{"compound": "La3OsI3", "space_group": "I4132", "method": "r2SCAN+rVV10", "theoretical band gap [eV]": 0.00}